Calculated properties

MnAgIn2Te4 (I-42m) (-3% biaxial strain in the (001) plane) was studied in HSEsol, where its largest spin moment on one atom equals 4.353 μB.
Within DFT-HSE06, MgLuNi₂P₂ (P3̄m1) is found to have a calculated band gap of 0.00 eV.